According to r²SCAN, Y2ZrRhPt2Zn3 (Amm2) has an elastic stiffness constant C44 of 34.0 GPa, an elastic stiffness constant C55 of 34.8 GPa and an elastic stiffness constant C66 of 58.2 GPa.

According to r²SCAN, ZrNb3Co8 (P3m1) has a calculated band gap Eg of 0.00 eV.

At the r²SCAN level, Ca2Au3Al4Ge2 (Cmmm) shows an elastic stiffness constant C44 of 36.0 GPa, an elastic stiffness constant C55 of 36.8 GPa and an elastic stiffness constant C66 of 45.7 GPa.

According to r²SCAN, MoFeNi2 (I4/mmm) has a shear modulus G of 91.9 GPa, a Young's modulus (Y) of 241 GPa, a Poisson coefficient of 0.31, a crystallographic density Dx of 9.34 g/cc, a bulk modulus under hydrostatic loading of 212 GPa and a universal anisotropy factor AU of 1.7.